CaCoNiGe2 in I-4m2, (001) plane strained biaxially by -2% by hybrid DFT (HSE06) -> net magnetic moment 0.2 μB/atom
Y3Ni2MnAl3 in P-62m, collinear up-up-down state by GAM -> net magnetic moment 0.1 μB/atom